Computed values

| formula | case | functional | remark | result |
|---|---|---|---|---|
| am-InGaZnO$_4$ | O atom (of a hydroxyl; neighbours Ga at 1.95 Å (which has 4 O), In at 2.24 Å (6 O), In at 2.57 Å (5 O); H at 0.969 Å; 0.97 Å from the defect) at interstitial H (charge +1; as a hydroxyl; nearest metals Ga at 2.5 Å, In at 2.6 Å, In at 2.8 Å, Zn at 2.8 Å and Ga at 2.8 Å), broadened by 1 eV, energy scale aligned to the experimental peak of ZnO | LAK with a full core hole on r2SCAN geometries | such values missed their lab check; a learned potential made the glass | onset of the O K-edge absorption (where the cross-section reaches 0.25 Mb) 533.79 eV; centroid of the O K-edge absorption (over 528 to 548 eV) 539.32 eV; peak energy of the O K-edge absorption (1st of 3 peaks) 535.7 eV; peak energy of the O K-edge absorption (2nd of 3 peaks) 539.1 eV; peak energy of the O K-edge absorption (3rd of 3 peaks) 544.7 eV |
| amorphous InGaZnO_x (In/Ga/Zn molar ratio 1/3/6) | O atom (neighbours Zn at 1.85 Å (which has 3 O), Zn at 1.90 Å (4 O), Zn at 1.94 Å (4 O); 2.81 Å from the defect) at an O vacancy (charge 0; the missing O was bonded to 1 In, 1 Ga and 1 Zn; nearest metals Ga at 1.7 Å, In at 1.8 Å, Zn at 2.5 Å, Zn at 3.3 Å and Zn at 3.5 Å), broadened by 1 eV, energy scale aligned to the experimental peak of ZnO | LAK with a full core hole on r2SCAN geometries | such values missed their lab check; a learned potential made the glass | onset of the O K-edge absorption (where the cross-section reaches 0.25 Mb) 531.08 eV; centroid of the O K-edge absorption (over 528 to 548 eV) 538.31 eV; peak energy of the O K-edge absorption (1st of 3 peaks) 533.4 eV; peak energy of the O K-edge absorption (2nd of 3 peaks) 542.6 eV; peak energy of the O K-edge absorption (3rd of 3 peaks) 546.3 eV |
| am-In$_2$O$_3$ | O atom (neighbours In at 2.08 Å (which has 5 O), In at 2.13 Å (5 O), In at 2.38 Å (6 O), In at 2.64 Å (6 O); 3.89 Å from the defect) at an O vacancy (charge 0; the missing O was bonded to 4 In; nearest metals In at 1.8 Å, In at 2.2 Å, In at 2.9 Å, In at 3.0 Å and In at 3.1 Å), broadened by 1 eV, energy scale aligned to the experimental peak of ZnO | r2SCAN with half a core hole | such values missed their lab check; a learned potential made the glass; it may ionize in a larger cell; includes a lasting rearrangement of the glass | onset of the O K-edge absorption (where the cross-section reaches 0.25 Mb) 530.56 eV; centroid of the O K-edge absorption (over 528 to 548 eV) 538.14 eV; peak energy of the O K-edge absorption (1st of 4 peaks) 532.8 eV; peak energy of the O K-edge absorption (2nd of 4 peaks) 537.4 eV; peak energy of the O K-edge absorption (3rd of 4 peaks) 539.6 eV; peak energy of the O K-edge absorption (4th of 4 peaks) 543.0 eV |
| amorphous InGaZnO_x (In/Ga/Zn molar ratio 1/1/4) | O atom (neighbours Zn at 1.96 Å (which has 4 O), Zn at 1.97 Å (4 O), Zn at 2.01 Å (4 O), In at 2.22 Å (6 O)), sample 1, generated by quenching, no defect introduced, smeared by 1 eV, energy axis anchored to the peak position measured for ZnO | r2SCAN with half a core hole | such values missed their lab check; a learned potential made the glass | onset of the O K-edge absorption (where the cross-section reaches 0.25 Mb) 531.62 eV; centroid of the O K-edge absorption (over 528 to 548 eV) 538.88 eV; peak energy of the O K-edge absorption (1st of 3 peaks) 535.7 eV; peak energy of the O K-edge absorption (2nd of 3 peaks) 539.2 eV; peak energy of the O K-edge absorption (3rd of 3 peaks) 546.5 eV |
| amorphous In-Ga-Zn oxide (In:Ga:Zn = 2:1:1) | O atom (neighbours Ga at 1.84 Å (which has 4 O), Zn at 2.19 Å (4 O), In at 2.26 Å (5 O), In at 2.35 Å (5 O); 2.91 Å from the defect) at an O vacancy (charge 0; the missing O was bonded to 2 In, 1 Ga and 1 Zn; nearest metals Ga at 1.7 Å, In at 2.0 Å, In at 2.2 Å, Zn at 2.2 Å and Zn at 3.1 Å), 1 eV broadening, energy scale calibrated to ZnO's measured peak | LAK with a full core hole on r2SCAN geometries | such values missed their lab check; a learned potential made the glass; it may ionize in a larger cell | onset of the O K-edge absorption (where the cross-section reaches 0.25 Mb) 531.39 eV; centroid of the O K-edge absorption (over 528 to 548 eV) 538.22 eV; peak energy of the O K-edge absorption (1st of 3 peaks) 532.4 eV; peak energy of the O K-edge absorption (2nd of 3 peaks) 533.7 eV; peak energy of the O K-edge absorption (3rd of 3 peaks) 539.3 eV |
| amorphous InGaZnO_x (In/Ga/Zn molar ratio 3/1/1) | O atom (neighbours Zn at 1.96 Å (which has 4 O), Zn at 2.06 Å (5 O), In at 2.08 Å (5 O), Zn at 2.14 Å (4 O)), sample 4, generated by quenching, no defect introduced, smeared by 1 eV, energy axis anchored to the peak position measured for ZnO | r2SCAN with half a core hole | such values missed their lab check; a learned potential made the glass | onset of the O K-edge absorption (where the cross-section reaches 0.25 Mb) 530.93 eV; centroid of the O K-edge absorption (over 528 to 548 eV) 538.68 eV; peak energy of the O K-edge absorption (1st of 3 peaks) 534.6 eV; peak energy of the O K-edge absorption (2nd of 3 peaks) 537.3 eV; peak energy of the O K-edge absorption (3rd of 3 peaks) 544.5 eV |
| amorphous InGaZnO_x (In/Ga/Zn molar ratio 4/2/3) | O atom (neighbours Zn at 1.93 Å (which has 4 O), Zn at 1.96 Å (5 O), In at 2.12 Å (5 O), Zn at 2.32 Å (5 O)), sample 4, generated by quenching, no defect introduced, smeared by 1 eV, energy axis anchored to the peak position measured for ZnO | r2SCAN with half a core hole | such values missed their lab check; a learned potential made the glass | onset of the O K-edge absorption (where the cross-section reaches 0.25 Mb) 531.28 eV; centroid of the O K-edge absorption (over 528 to 548 eV) 538.64 eV; peak energy of the O K-edge absorption (1st of 2 peaks) 536.2 eV; peak energy of the O K-edge absorption (2nd of 2 peaks) 538.9 eV |
| amorphous In-Ga oxide (In:Ga = 1:1) | O atom (neighbours Ga at 1.86 Å (which has 4 O), In at 2.12 Å (5 O), In at 2.24 Å (6 O), In at 2.59 Å (6 O)), defect-free, quenched sample 2, 1 eV broadening, energy scale calibrated to ZnO's measured peak | LAK with a full core hole on r2SCAN geometries | such values missed their lab check; a learned potential made the glass | onset of the O K-edge absorption (where the cross-section reaches 0.25 Mb) 531.97 eV; centroid of the O K-edge absorption (over 528 to 548 eV) 538.47 eV; peak energy of the O K-edge absorption (1st of 3 peaks) 533.3 eV; peak energy of the O K-edge absorption (2nd of 3 peaks) 535.8 eV; peak energy of the O K-edge absorption (3rd of 3 peaks) 537.5 eV |
| amorphous ternary oxide containing indium and zinc in a mole ratio of 1 to 1 | O atom (neighbours Zn at 1.92 Å (which has 4 O), Zn at 1.96 Å (4 O), Zn at 2.04 Å (5 O), In at 2.21 Å (5 O)), sample 4, generated by quenching, no defect introduced, smeared by 1 eV, energy axis anchored to the peak position measured for ZnO | r2SCAN with a full core hole | such values missed their lab check; a learned potential made the glass | onset of the O K-edge absorption (where the cross-section reaches 0.25 Mb) 531.74 eV; centroid of the O K-edge absorption (over 528 to 548 eV) 538.69 eV; peak energy of the O K-edge absorption (1st of 3 peaks) 534.2 eV; peak energy of the O K-edge absorption (2nd of 3 peaks) 536.9 eV; peak energy of the O K-edge absorption (3rd of 3 peaks) 541.4 eV |
| amorphous InGaZnO_x (In/Ga/Zn molar ratio 3/1/2) | O atom (neighbours Ga at 1.86 Å (which has 5 O), Zn at 1.94 Å (4 O), Ga at 2.00 Å (5 O), Zn at 2.08 Å (4 O)), sample 2, generated by quenching, no defect introduced, smeared by 1 eV, energy axis anchored to the peak position measured for ZnO | r2SCAN with a full core hole | such values missed their lab check; a learned potential made the glass | onset of the O K-edge absorption (where the cross-section reaches 0.25 Mb) 532.91 eV; centroid of the O K-edge absorption (over 528 to 548 eV) 539.03 eV; peak energy of the O K-edge absorption (1st of 3 peaks) 534.9 eV; peak energy of the O K-edge absorption (2nd of 3 peaks) 539.8 eV; peak energy of the O K-edge absorption (3rd of 3 peaks) 545.6 eV |
| amorphous In-Ga-Zn oxide (In:Ga:Zn = 1:3:2) | O atom (neighbours Ga at 1.82 Å (which has 4 O), Zn at 2.03 Å (4 O), In at 2.13 Å (5 O), Zn at 2.37 Å (5 O)), defect-free, quenched sample 4, rearranged to a lower form, 1 eV broadening, energy scale calibrated to ZnO's measured peak | r2SCAN with half a core hole | such values missed their lab check; a learned potential made the glass | onset of the O K-edge absorption (where the cross-section reaches 0.25 Mb) 532.19 eV; centroid of the O K-edge absorption (over 528 to 548 eV) 538.75 eV; peak energy of the O K-edge absorption (1st of 2 peaks) 534.3 eV; peak energy of the O K-edge absorption (2nd of 2 peaks) 537.6 eV |
| am-Ga$_2$O$_3$ | O atom (neighbours Ga at 1.88 Å (which has 4 O), Ga at 1.89 Å (4 O), Ga at 1.95 Å (5 O); 1.97 Å from the defect) at an O vacancy (charge +2; the missing O was bonded to 2 Ga; nearest metals Ga at 2.4 Å, Ga at 2.7 Å, Ga at 3.0 Å, Ga at 3.3 Å and Ga at 3.5 Å), broadened by 1 eV, energy scale aligned to the experimental peak of ZnO | LAK with a full core hole on r2SCAN geometries | such values missed their lab check; a learned potential made the glass | onset of the O K-edge absorption (where the cross-section reaches 0.25 Mb) 532.82 eV; centroid of the O K-edge absorption (over 528 to 548 eV) 538.99 eV; peak energy of the O K-edge absorption (1st of 3 peaks) 534.0 eV; peak energy of the O K-edge absorption (2nd of 3 peaks) 539.6 eV; peak energy of the O K-edge absorption (3rd of 3 peaks) 543.6 eV |
| amorphous InGaZnO_x (In/Ga/Zn molar ratio 4/1/1) | O atom (neighbours Ga at 1.90 Å (which has 5 O), In at 2.12 Å (5 O), In at 2.17 Å (5 O), In at 2.35 Å (5 O); 3.16 Å from the defect) at an O vacancy (charge +2; the missing O was bonded to 2 In and 2 Zn; nearest metals In at 2.0 Å, Zn at 2.4 Å, In at 2.7 Å, Zn at 2.8 Å and In at 3.4 Å), broadened by 1 eV, energy scale aligned to the experimental peak of ZnO | LAK with a full core hole on r2SCAN geometries | such values missed their lab check; a learned potential made the glass; includes a lasting rearrangement of the glass | onset of the O K-edge absorption (where the cross-section reaches 0.25 Mb) 531.73 eV; centroid of the O K-edge absorption (over 528 to 548 eV) 538.48 eV; peak energy of the O K-edge absorption (1st of 3 peaks) 534.3 eV; peak energy of the O K-edge absorption (2nd of 3 peaks) 536.5 eV; peak energy of the O K-edge absorption (3rd of 3 peaks) 540.9 eV |
| amorphous InGaZnO_x (In/Ga/Zn molar ratio 1/2/1) | O atom (of a hydroxyl; neighbours Ga at 1.85 Å (which has 4 O), In at 2.11 Å (6 O); H at 1.003 Å; 1.0 Å from the defect) at interstitial H (charge +1; as a hydroxyl; nearest metals Ga at 2.5 Å, Ga at 2.5 Å, In at 2.6 Å, Ga at 2.9 Å and Ga at 3.3 Å), broadened by 1 eV, energy scale aligned to the experimental peak of ZnO | r2SCAN with half a core hole | such values missed their lab check; a learned potential made the glass | onset of the O K-edge absorption (where the cross-section reaches 0.25 Mb) 533.51 eV; centroid of the O K-edge absorption (over 528 to 548 eV) 540.69 eV; peak energy of the O K-edge absorption (1st of 2 peaks) 534.8 eV; peak energy of the O K-edge absorption (2nd of 2 peaks) 540.9 eV |
| amorphous InGaZnO_x (In/Ga/Zn molar ratio 2/1/2) | O atom (neighbours Zn at 1.97 Å (which has 4 O), Zn at 2.04 Å (5 O), In at 2.11 Å (5 O), In at 2.18 Å (6 O)), sample 4, generated by quenching, no defect introduced, smeared by 1 eV, energy axis anchored to the peak position measured for ZnO | r2SCAN with a full core hole | such values missed their lab check; a learned potential made the glass | onset of the O K-edge absorption (where the cross-section reaches 0.25 Mb) 532.12 eV; centroid of the O K-edge absorption (over 528 to 548 eV) 538.53 eV; peak energy of the O K-edge absorption (1st of 2 peaks) 534.4 eV; peak energy of the O K-edge absorption (2nd of 2 peaks) 538.4 eV |
| amorphous ternary oxide containing indium and gallium in a mole ratio of 3 to 1 | O atom (neighbours In at 2.18 Å (which has 5 O), In at 2.26 Å (6 O), In at 2.27 Å (5 O), In at 2.31 Å (6 O)), sample 2, generated by quenching, no defect introduced, smeared by 1 eV, energy axis anchored to the peak position measured for ZnO | r2SCAN with half a core hole | such values missed their lab check; a learned potential made the glass | onset of the O K-edge absorption (where the cross-section reaches 0.25 Mb) 530.91 eV; centroid of the O K-edge absorption (over 528 to 548 eV) 538.19 eV; peak energy of the O K-edge absorption (1st of 3 peaks) 532.9 eV; peak energy of the O K-edge absorption (2nd of 3 peaks) 537.0 eV; peak energy of the O K-edge absorption (3rd of 3 peaks) 544.0 eV |
| amorphous ternary oxide containing indium and zinc in a mole ratio of 1 to 3 | O atom (neighbours Zn at 1.92 Å (which has 4 O), Zn at 1.93 Å (4 O), Zn at 1.96 Å (4 O), Zn at 2.02 Å (5 O)), sample 1, generated by quenching, no defect introduced, smeared by 1 eV, energy axis anchored to the peak position measured for ZnO | LAK with a full core hole on r2SCAN geometries | such values missed their lab check; a learned potential made the glass | onset of the O K-edge absorption (where the cross-section reaches 0.25 Mb) 532.15 eV; centroid of the O K-edge absorption (over 528 to 548 eV) 538.83 eV; peak energy of the O K-edge absorption (1st of 3 peaks) 534.1 eV; peak energy of the O K-edge absorption (2nd of 3 peaks) 536.4 eV; peak energy of the O K-edge absorption (3rd of 3 peaks) 538.4 eV |